MoFe3Ir12 in P4/mmm; r2SCAN (remark: not the ground state); density of states within about 0.4 eV of the Fermi energy: 0.764 states/eV per atom; spin polarisation near the Fermi level: 20.28 %; maximum local spin moment: 3.255 μB
(100)-oriented CaLa₂As₂ surface in P4/mbm, t_film = 12.0 Å; HSE06; density of states within about 0.2 eV of the Fermi energy: 0.294 states/eV per atom